Within MACE-MPA-0 (machine-learned potential), Hf3Nb3C4 (P3m1) (at 16 GPa) is found to have a volume of 13 Å³ per atom.
Within MACE-MPA-0 (machine-learned potential), orthorhombic ordered Ba0.5Ca0.5HfO3 (Pmm2) is found to have a volume of 14 Å³ per atom.